DFT results

At the Slack's formula on r2SCAN's elastic constants level, ordered Cs3CuSiTe3.5Se0.5 (Cm) shows a lattice thermal conductivity at room temperature from the Slack model of 0.3 W/m·K.
At the Slack's formula on r2SCAN's elastic constants level, YGeAsO6 (P312) shows a lattice thermal conductivity at room temperature from the Slack model of 15.3 W/m·K.
According to Slack's formula on r2SCAN's elastic constants, Li2Ta2TeO9 (R3c) has a lattice thermal conductivity at room temperature from the Slack model of 13.4 W/m·K.
At the Slack's formula on r2SCAN's elastic constants level, LiPN2 (I-42d) shows a lattice thermal conductivity at room temperature from the Slack model of 45.8 W/m·K.
At the Slack's formula on r2SCAN+rVV10's elastic constants level, ordered Ga0.2Al0.8P (R3m) shows a lattice thermal conductivity at room temperature from the Slack model of 12.0 W/m·K.
At the Slack's formula on r2SCAN's elastic constants level, AcTaO4 (P21/c) shows a lattice thermal conductivity at room temperature from the Slack model of 1.4 W/m·K.
According to Slack's formula on r2SCAN's elastic constants, CeHfSbO6 (P312) has a lattice thermal conductivity at room temperature from the Slack model of 6.0 W/m·K.
According to Slack's formula on r2SCAN's elastic constants, Ca3(BO3)2 (R-3c) has a lattice thermal conductivity at room temperature from the Slack model of 2.1 W/m·K.
According to Slack's formula on r2SCAN+rVV10's elastic constants, LiBaN (Pnma) has a lattice thermal conductivity at room temperature from the Slack model of 0.2 W/m·K.
At the Slack's formula on r2SCAN's elastic constants level, BeGaBO4 (R3) shows a lattice thermal conductivity at room temperature from the Slack model of 5.8 W/m·K.
According to Slack's formula on r2SCAN's elastic constants, Li3GeSb3Te7 (R3) has a lattice thermal conductivity at room temperature from the Slack model of 2.0 W/m·K.